Simulation summary

[r²SCAN] TaTiZnGa (I-4m2): atomic volume = 16 Å^3/atom
[SevenNet-0 (machine-learned potential)] tetragonal AuNiTa2 (P4mm) (remark: doubtful: it relaxed to a cell whose proportions differ from the given one's by over 8%): atomic volume = 16 Å^3/atom